First-principles data

At the HSE06 level, an O vacancy with added F near the interface of La-doped HfO2/SiO2 on Si(001) (0.2 Å into the amorphous HfO2 from interface 2, the first interface of SiO2 with HfO2) (remark: one site in one model; includes a wider rearrangement of the stack; a lower structure may be missing; not checked against measurements) shows a reaction energy ΔE for passivation with a reservoir of F₂ molecules (Fermi level in the middle of the silicon band gap, negative when exothermic) of -3.75 eV and an energy change on passivation by HF, giving off 1/2 H₂, with the Fermi level at the centre of the silicon band gap (negative if energy is released) of -0.84 eV.
According to r²SCAN+rVV10//rev-vdW-DF2, cyclo[C(CCH₂)CCHCHCH]* → cyclo[C(CCH)CCHCHCH]* + H* on Ni/Si-terminated NiSi(111) (remark: the same calculation in rev-vdW-DF2 missed its lab check) has an E_TS − E_IS, with the adsorbed reactant as initial state of 1.22 eV.